| compound | space group | method | result |
|---|---|---|---|
| AgRhF4 | C2/c | DFT (r2SCAN) | ΔEf -1.57 eV/atom |
| Li6NIBr2 | C2/m | hybrid DFT (HSE06) | calculated minimum direct band gap 3.60 eV; bandgap calculated with spin–orbit coupling (SOC) 3.53 eV; calculated minimum vertical band gap in the presence of SOC 3.59 eV |
| Sc2Pd3Ge2 | C2/m | DFT (r2SCAN) | ΔEf -0.83 eV/atom |
| YTh2P3 | Immm | DFT (r2SCAN) | bandwidth of hyperbolic dispersion 0.00 eV; mean imaginary part of the interband dielectric function from 800 to 2500 nm 1.3 |
| Zr2Pd3Pt3 | Pmmm | DFT (r2SCAN) | plasma frequency ωp 2.01 eV; vF,rms 4.12 ×10⁵ m/s; electrical resistivity times electron MFP 59.1 ×10⁻¹⁶ Ω m²; smallest principal plasma frequency 1.71 eV; largest intraband plasma frequency 2.36 eV; electrical resistivity times electron mean free path (ρ·λ) for transport along the best axis 48.9 ×10⁻¹⁶ Ω m² |
| Sc6FeIn2 | P-62m | DFT (r2SCAN) | modulus of rigidity (G) 35.8 GPa; tensile modulus 91.4 GPa; Poisson's ratio ν 0.28; mass density 4.56 g/cm3; bulk modulus of elasticity 68.2 GPa; universal anisotropy factor AU 0.41 |
| RbLiHfSe3 | P21/m | r2SCAN+rVV10 | density of states effective mass for electrons 1.7 m_e; CB effective density of states at 300 K 5.6e+19 per cm³; energy separation between the two lowest conduction bands 0.31 eV; effective hole mass 0.83 m_e; effective hole mass for density of states calculations 1.9 m_e; effective density of states for holes at T = 300 K 6.5e+19 per cm³ |
| UH2I2Cl2 | C2/m | r2SCAN+rVV10 | net magnetic moment μ 0.29 Bohr magnetons per atom |
| Ni5Pt7 | C2 | DFT (r2SCAN) | Js 0.51 T; spin polarization at EF -59 % |
| HfTa4Mn5 | P4/mmm | DFT (r2SCAN) | ΔEf -0.10 eV/atom |
| ScTi2Zn6 | P6/mmm | DFT (r2SCAN) | bulk resistivity times mean free path along the axis where the product is largest 24.7 ×10⁻¹⁶ Ω m² |
| AgCd2CoF8 | Cmmm | r2SCAN+U | avg. Bader vol. (Ag) 17.2 Å³; avg. Bader vol. (Cd) 14.5 Å³; avg. Bader vol. (Co) 8.3 Å³; avg. Bader vol. (F) 14.4 Å³ |